Calculated properties

Q: What does GGA-PBE give for cubic BaFeO₃ [Pm3̄m, no. 221] (no spin)?
A: The energy relative to the ferromagnetically initialized state is 1274 meV per Fe atom.

Q: What does r²SCAN give for Li₂FeTe₂ [P4̄m2, no. 115] (no spin) (remark: doubtful: it includes the strain energy of another functional's geometry)?
A: The energy relative to the ferromagnetically initialized state is 1848 meV per Fe atom.

Q: What does PBE+rVV10L+U give for BaFeF₄ [Cmc2₁, no. 36] (spins alternating (001) planes) (remark: doubtful: it includes the strain energy of another functional's geometry)?
A: The energy relative to the ferromagnetically initialized state is -8.94 meV per Fe atom.

Q: What does LDA give for Fe₃TlSe₃ [P6₃/m, no. 176] (no spin) (remark: doubtful: it includes the strain energy of another functional's geometry)?
A: The energy relative to the ferromagnetically initialized state is 190.8 meV per Fe atom.

Task: estimate the HSE result for iron(II) tantalate (FeTa₂O₆) [P4₂/mnm, no. 136] (no spin) (remark: doubtful: it includes the strain energy of another functional's geometry).
Answer: energy relative to the ferromagnetically initialized state 2047 meV per Fe atom

Q: What does LDA give for alpha-iron(III) oxide [R3̄c, no. 167] (no spin) (remark: doubtful: it includes the strain energy of another functional's geometry)?
A: The energy relative to the ferromagnetically initialized state is -658.0 meV per Fe atom.

Task: estimate the LDA result for RbZrFeAs₂ [I4̄m2, no. 119] (spins alternating (110) planes) (remark: doubtful: it includes the strain energy of another functional's geometry).
Answer: energy relative to the ferromagnetically initialized state 55.85 meV per Fe atom

Q: What does MS2 give for Sc₂FeO₃S [P6̄m2, no. 187] (spins alternating (0001) planes) (remark: doubtful: it includes the strain energy of another functional's geometry)?
A: The energy relative to the ferromagnetically initialized state is -1.03 meV per Fe atom.